Simulation summary

Crystal, Space group, Case, Functional, Remark, Result
monoclinic Mg2InRu3Co6C3, No. 12, -, PBEsol, -, electronic density of states near the Fermi level (within about 0.4 eV) 0.958 states/eV per atom; spin polarisation in the vicinity of the Fermi level -33.95 %; maximum zone-centre phonon frequency ω_max of the modelled cell 765.5 cm^-1; maximum local spin moment 0.715 μ_B; ΔE_mix vs. P4/mmm MgRuCo2C and P4/mmm InRuCo2C -4.767 meV per atom
tetragonal ScSiGeTaO8, No. 119, -, PBEsol, -, Θ_D (elastic) 615.4 K
(110)-oriented cubic RuCuAl2 surface, No. 225, 4.2 Å slab, HSE06, -, theoretical VBM–CBM gap 0.00 eV
orthorhombic Co4Ru2NiPdCu6, No. 38, -, MACE-MPA-0 (machine-learned potential), -, enthalpy of formation 0.13 eV/atom
(010)-oriented monoclinic FeIr4Rh3 surface, No. 12, 6.7 Å slab, optB88-vdW, doubtful, net magnetic moment μ 0.34 Bohr magnetons per atom
trigonal CsFeS2O8, No. 147, -, PBEsol, not the ground state, maximum local spin moment 3.952 μ_B
tetragonal ZrTa2Nb3, No. 123, "neutral point defect V_Zr, relative to the pure elements, supercell of 24 atoms", HSE06, doubtful: it includes the strain energy of another functional's geometry, formation energy E_f 3.18 eV
tetragonal TaV5Ni2, No. 115, -, r2SCAN, -, enthalpy of formation -0.13 eV/atom
orthorhombic ScMo5, No. 65, "neutral point defect V_Sc, 36-atom host supercell", HSE12s, -, electronic density of states near the Fermi level (within about 0.4 eV) 0.616 states/eV per atom
tetragonal SrAu2Ga2, No. 129, "neutral point defect C_i, 30-atom host supercell", r2SCAN, -, largest host-atom relaxation distance 0.462 Å
Al5NAs4, Cm, "(010) surface, 5.8 Å film", HSE06, -, E_vac − E_CBM 4.60 eV
(010)-oriented monoclinic InGaP2 surface, No. 8, 4.0 Å slab, PBEsol, -, E_vac − E_CBM 3.73 eV